DFT results

monoclinic NiCu4Ga (space group C2/m, #12) / r2SCAN / unscreened plasma energy of the conduction electrons 6.46 eV / minimum unscreened plasma energy over polarizations 6.07 eV / lowest plasmon energy 11.96 eV / −Re(ε)/Im(ε) at a wavelength of 633 nm 0.70 / total solar absorptance of an opaque surface 28 % / visible light transmittance of a 10 nm film 28 %
monoclinic AcPdScTe3 (space group P21/m, #11) / r2SCAN+rVV10 / average net Bader charge per Pd atom -0.40 e / average net Bader charge per Sc atom 1.66 e / average net Bader charge per Ac atom 1.83 e / average net Bader charge per Te atom -1.03 e
rhombohedral ScZrSb2 (space group R-3m, #166) / r2SCAN+rVV10 / ε″ (interband, 0.5 eV) 12 / ε″ (interband, 0.75 eV) 14 / ε″ (interband, 1 eV) 12 / ε″ (interband, 1.25 eV) 11 / ε″ (interband, 1.5 eV) 12 / ε″ (interband, 2 eV) 14
monoclinic La3Mg2Sn4 (space group C2/m, #12) / r2SCAN / mean La Bader volume 26.1 Å³ / mean Mg Bader volume 7.7 Å³ / mean Sn Bader volume 41.6 Å³
monoclinic Mg3Ni2In4 (space group C2/m, #12) / r2SCAN / elastic stiffness C44 40.7 GPa / elastic stiffness C55 20.0 GPa / elastic stiffness C66 33.1 GPa / elastic stiffness C15 8.9 GPa / elastic stiffness C25 1.5 GPa / elastic stiffness C35 8.2 GPa
triclinic Ag2NbV2S6 (space group P-1, #2) / r2SCAN / mean Ag Bader volume 21.9 Å³ / mean Nb Bader volume 12.0 Å³ / mean V Bader volume 9.6 Å³ / mean S Bader volume 23.8 Å³
trigonal Ge2Te3 (space group P-31m, #162) / r2SCAN+rVV10 / rigidity modulus 13.2 GPa / Young's modulus (Y) 34.8 GPa / ν 0.32 / theoretical density 5.95 g/cm³ / bulk modulus −V(∂P/∂V) 29.2 GPa / A^U 2.8
K2BaCaCl6 (space group P21/c) / r2SCAN+rVV10 / average net Bader charge per K atom 0.87 e / average net Bader charge per Ba atom 1.60 e / average net Bader charge per Ca atom 1.60 e / average net Bader charge per Cl atom -0.82 e